[r2SCAN] Ca₄IrGa₁₂ in Im3̄m: number of 5d electrons per iridium atom in filled states = 8.1, barycentre of the filled part of the Ir 5d band referenced to the Fermi energy = -2.82 eV, number of 4s electrons per gallium atom in filled states = 1.3, barycentre of the filled part of the Ga 4s band referenced to the Fermi energy = -5.87 eV, number of 4p electrons per gallium atom in filled states = 2.2, barycentre of the filled part of the Ga 4p band referenced to the Fermi energy = -2.94 eV
[r2SCAN] Ba₈Pd₂PtIn in P2/m: number of 5p electrons per barium atom in filled states = 6.0, barycentre of the filled part of the Ba 5p band referenced to the Fermi energy = -14.40 eV, number of 4d electrons per palladium atom in filled states = 9.7, barycentre of the filled part of the Pd 4d band referenced to the Fermi energy = -2.82 eV, number of 5d electrons per platinum atom in filled states = 9.5, barycentre of the filled part of the Pt 5d band referenced to the Fermi energy = -3.05 eV